Calculations on a nanosheet of CoC$_{4}$N$_{2}$H$_{4}$Cl$_{2}$ (space group Cmmm) (2L) with r2SCAN+rVV10 yield a magnetic moment of 0.2 μB/atom.
Calculations on a (11$\bar{2}$0) slab of RbCrVCl$_{6}$ (approximately 9 Å thick, with I on the outermost Cl sites) with HSE12s yield a magnetic moment of 0.7 μB/atom.
With GGA-PBEsol, we obtain for AgSnMnTe$_{3}$(010) surface (space group P2$_{1}$/m) (8.1-Å-thick slab) a magnetic moment of 0.7 μB/atom.
With HSE, we obtain for Nb$_{4}$MnFe$_{3}$ (space group Im$\bar{3}$m) a magnetic moment of 0.6 μB/atom.
Calculations on V$_{2}$CS(11$\bar{2}$0) surface (space group R$\bar{3}$m) (6.1-Å-thick slab) with r²SCAN (remark: doubtful) yield a magnetic moment of 0.2 μB/atom.
With GGA-PBEsol, we obtain for PuSb(001) surface (space group Fm$\bar{3}$m) (9.2-Å-thick slab) a magnetic moment of 2.5 μB/atom.
With r²SCAN, we obtain for Pt$_{3}$Ni$_{4}$(11$\bar{2}$0) surface (space group R3m) (6.6-Å-thick slab) a magnetic moment of 0.7 μB/atom.
With GGA-PBEsol, we obtain for a (11-20) film of TiV2C2 (about 7 Å thick (on the ordered crystal's own axes), with Cr for the outermost Ti) a magnetic moment of 0.1 μB/atom.
With HSE, we obtain for Co2Pt (space group Pnma) (remark: doubtful: the cells may be in different spin or electronic states, so their differences needn't come from the stated change) a magnetic moment of 1.5 μB/atom.
With r²SCAN, we obtain for Mn$_{3}$Ni$_{2}$(110) surface (space group P4/mmm) (7.8-Å-thick slab) a magnetic moment of 2.7 μB/atom.
Calculations on Cs$_{2}$LiCrBr$_{6}$(10$\bar{1}$0) surface (space group P$\bar{3}$m1) (6.4-Å-thick slab) with HSE yield a magnetic moment of 0.3 μB/atom.
Calculations on a nanosheet of UO$_{2}$Br with GGA-PBEsol yield a magnetic moment of 0.2 μB/atom.
With r²SCAN, we obtain for a sheet of CoS2O6F2 (space group P-3) (1 layer) a magnetic moment of 0.3 μB/atom.
Calculations on ScHfRhCo(110) surface (space group F$\bar{4}$3m) (8.9-Å-thick slab) with GGA-PBEsol yield a magnetic moment of 0.0 μB/atom.
Calculations on the (110) surface of FePdNi4 (space group C2/m) (9.6 Å film) with GGA-PBEsol yield a magnetic moment of 1.0 μB/atom.
With GGA-PBEsol, we obtain for the (001) surface of Mn5Co6Si (space group Immm) (5.9 Å film) a magnetic moment of 1.7 μB/atom.
Calculations on RbLiRuF6 (space group P312) with HSE yield a magnetic moment of 0.2 μB/atom.
Calculations on Co$_{2}$Pt$_{2}$NiAl (space group C2/m) with r²SCAN yield a magnetic moment of 0.8 μB/atom.
With GGA-PBEsol, we obtain for Sc$_{2}$V$_{2}$As$_{3}$PO$_{16}$ (space group Cm) a magnetic moment of 0.2 μB/atom.
With WC, we obtain for the (100) surface of MnCr2WO8 (space group Cmmm) (9.5 Å film) (remark: not the ground state) a magnetic moment of 0.7 μB/atom.
Experimentally, Fe0.2Co0.8 (alloy) has a saturation moment per atom of 1.95 μB. Calculations on FeCo4 (space group I4/m) with HSE yield a magnetic moment of 2.2 μB/atom.
With r²SCAN, we obtain for U$_{2}$Pt$_{2}$In (space group P4/mbm) (remark: not the ground state) a magnetic moment of 0.9 μB/atom.
With r²SCAN, we obtain for GdCuO$_{2}$(11$\bar{2}$0) surface (space group R$\bar{3}$m) (7.2-Å-thick slab) a magnetic moment of 1.8 μB/atom.
With GGA-PBEsol, we obtain for BaOsCoO$_{6}$(11$\bar{2}$0) surface (space group P312) (7.6-Å-thick slab) a magnetic moment of 0.2 μB/atom.